When a surface Ga atom (bonded to 3 O, and to C of the adsorbate; 0.1 Å above the adsorbate-free surface's top heavy atom; one of 2 alike) beside reacted AlMe3 (split into C2H6Al (on Ga and O) and CH3 (on Ga)) on clean β-Ga2O3(010) surface (adsorbed at an areal density of 0.73/nm²) is calculated with r²SCAN ΔSCF on r²SCAN+rVV10 geometries (remark: its lab check passed, but had no case like this; the surface is metastable, as it has a lower form; its calibration, in a metal, may not carry over; other products may be lower), the core-level Ga 2p3/2 binding energy (from the vacuum level of the adsorbate-free surface, calibrated to one measured line) is 1122.86 eV.